Simulation summary

formula, space group, case, measured, method, remark, ionization potential [eV]
trigonal germanium diiodide (GeI₂), "P3̄m1, No. 164", "ultrathin sheet, 1 layer", -, TASK, -, 6.04
CdMn2Br6, -, "neutral Br vacancy in a sheet, 36-atom cell", -, DFT-r2SCAN, -, 3.69
lithium yttrium arsenide Li₃YAs₂, -, "(101̄0) thin film, about 11 Å thick (on the ordered crystal's own axes), with Na for the outermost Li", -, optB86b-vdW, -, 3.14
(1 0 0) tetragonal SrLa₂S₂F₄ surface, "I4/mmm, No. 139", 4.0 Å film, -, MS0, -, 5.78
RhClI₂, -, "Se on the I site in a sheet, 1 in 16", -, HSE12s, -, 6.73
(1 0 0) tetragonal sodium chromium oxide Na₃CrO₄ surface, "I4̄2m, No. 121", 7.5 Å film, -, r2SCAN+rVV10, -, 3.53
Sr3SeTe2, Immm, "(010) surface, 13.0 Å film", -, DFT-HSE06, -, 4.90
rhombohedral germanium phosphide (GeP), "R3̄m, No. 166", "ultrathin sheet, 3 layers", -, optB86b-vdW, -, 5.10
tetragonal mercury sulfide (HgS), "P4₂/mnm, No. 136", "(1 0 1) facet, 14.4 Å film", HgS (phase not stated): ionisation energy 5.9 eV (photoelectric threshold), r2SCAN+D3(BJ), -, 6.02
(112̄0) trigonal MnPbTeO₆ surface, "P312, No. 149", 5.1 Å film, -, HISS, not the ground state, 8.14
(112̄0) hexagonal barium palladium oxide BaPdO₃ surface, "P6₃mc, No. 186", 5.7 Å film, -, HISS, -, 6.48
rhombohedral SrCdAsI, "R3̄m, No. 166", "ultrathin sheet, 1 layer", -, DFT-r2SCAN, -, 5.70